Computed values

Formula, Space group, Theory, Real part of the dielectric function at 633 nm, ε2 at 633 nm
PuNi2Si2, I4/mmm, DFT (r2SCAN), -0.14, 10
La2Ir3PdAs4, P-4m2, DFT (r2SCAN), 1.4, 11